crystal	system	functional	remark	¹⁷O quadrupole coupling constant (C_Q) [MHz]	η$_{Q}$
a-InGaZnO$_{4}$ (low density, 5.53 g/cc)	O atom (bonded to 2 Ga and 1 Zn; 3.85 Å from the defect) at an O vacancy (charge 0; the missing O was bonded to 1 In, 1 Ga and 2 Zn; nearest metals In at 1.9 Å, Zn at 2.0 Å, Zn at 2.2 Å, Ga at 2.3 Å and Zn at 3.6 Å)	DFT-r2SCAN	such values missed their lab check; a learned potential made the glass	4.58	0.43